Computed values

Crystal	Symmetry	Case	Theory	Remark	Result
Sn impurity at the (112̄4) symmetric tilt boundary with [11̄00] tilt axis in hexagonal close-packed Ru	-	A = 0.65 nm² per solute	PBEsol	only its sign in r2SCAN was checked against measurements	Δ(2γ_int) per solute atom in the Rice-Wang model, solute at its most stable site on either fracture surface (negative = embrittling) -2.20 eV
NbSi2	P6222	free-standing 1.76 nm thick (0001) film, 8 atomic layers, 300 K, current along [11-20], by projection on atomic spheres	r²SCAN	-	fraction of the ballistic conductance carried by layer 7 from the top (Nb/Si) 11.6 %; fraction of the ballistic conductance carried by layer 8 from the top (Nb/Si) 24.2 %
α-cristobalite SiO2(101) with 4.9 single silanols per nm²	-	band of the Si-O stretch of OH bonded to Si (one mode per cell) at the reacting site after the step O-SiMe3* + InMe3 → O-InMe2* + SiMe4 (earlier: SiMe3(NMe2) binds at O-H and loses NMe2 as HNMe2), 1.6 nm² cell	PBEsol	not checked against measurements; another conformer than in r2SCAN+rVV10; the product may have lower forms	infrared intensity I⊥ (per cell, field perpendicular to the surface plane) 29 km/mol
interstitial H near the SiO₂/Al₀.₂₅Ga₀.₇₅N interfaces on both polar faces	-	1.0 Å inside a-SiO₂, from interface 1, the metal face (0001) of Al₀.₂₅Ga₀.₇₅N against SiO₂, bonded to 1 O in the +1 charge state and to 1 Ga in the -1 state	HSE06	one site in one model; shallow levels aren't counted	equilibrium charge state with EF = E_VBM of Al₀.₂₅Ga₀.₇₅N 1 e; thermodynamically stable charge state at EF = E_CBM in Al₀.₂₅Ga₀.₇₅N -1 e
tetragonal strontium titanium trioxide	-	Co at the Ti position (Co_Ti), μ_tot(q = 0) = 3 μB, μ_tot(q = -1) = 4 μB, q = 0 in a metastable atomic configuration	DD-r2SCAN + one-dimensional multiphonon theory with HSE06 coupling	depends on the cell's size; may include a distortion of the host itself; from an extrapolated curve; other routes probably dominate; such values missed their lab check badly, and real capture can be far faster	direct NMP hole capture cross section, 300 K, charge state -1 5.5e-16 cm²
the aqueous cleavage of the Ti-O bond of Ti(OH)3-OTi(OH)3 (a cluster model of TiO2) by HBr	-	3 further explicit waters, etchant at 1 mol/L, its parts already together, a path on which the metal first binds the new group	LC-ωPBE-D3(BJ)/SMD//B3LYP-D4	this method missed its lab check; includes the metal's uptake of water; the metal may hold too few waters; forms with a further bridge, which can be much lower, were left out	ΔGRC relative to isolated reactants (T = 25 °C) -30.5 kJ mol⁻¹; G(TS1) − G(separated reactants) for Ti–Br formation at 25 °C 9.2 kJ mol⁻¹; relative free energy of the pre-cleavage intermediate carrying a new non-aqua ligand on the metal (25 °C, sum of isolated reactants set to zero) -8.1 kJ mol⁻¹; Gibbs free energy of the product complex relative to the separated reactants at 25 °C 10.3 kJ mol⁻¹
hydroxylated m-HfO₂(1̄11) surface (OH coverage: 2.3 nm⁻² terminal, 2.3 nm⁻² bridging)	-	band of the bend of OH bonded to two Hf (the lower in wavenumber of 2 such; one mode per cell) at the reacting site before the step OH* + MeSO3H → O3SMe* + H2O, 1.3 nm² surface cell	PBEsol	not checked against measurements	infrared intensity I⊥ (per cell, field perpendicular to the surface plane) 25 km/mol
ordered Hf₀.₅Zr₀.₅O₂	Pc	La at the Zr position neighboring F at the O position (La_Zr–F_O), polar orthorhombic phase, Hf and Zr in alternate (001) planes, charge -1, spin 1/2, on the O site with 1 Hf and 2 Zr at a mean 2.11 Å, about C1 symmetry, nucleus: Hf with 7 O at 2.06 to 2.23 Å, 3.38 Å from the atom with the most spin	HSE06	hardly checked against measurements for such a metal; this charge is never the stable one; the isotropic part lacks core polarization	¹⁷⁷Hf Fermi contact hyperfine interaction 25.2 MHz; dipolar ¹⁷⁷Hf hyperfine coupling constant T (A∥ = a_iso + 2T) -0.83 MHz